a free-standing (111) film of 5 cation layers cut from polar orthorhombic (Pca21) Hf0.5Zr0.5O2, polar axis c, Hf and Zr in alternate planes, with 1 × (O²⁻ added on the positive face and O²⁻ taken off on the negative face) per 45 Å² cell by r2SCAN on r2SCAN+rVV10 geometries (remark: not checked against measurements) → relative energy of the parent bulk polymorph, referenced to bulk monoclinic P21/c 54.6 meV per cation
a free-standing (001) film of 4 cation layers cut from polar orthorhombic (Pca21) HfO2, polar axis c, bare, faces named by its polarization as cut by r2SCAN+rVV10 (remark: not checked against measurements) → relative energy of the parent bulk polymorph, referenced to bulk monoclinic P21/c 44.8 meV per cation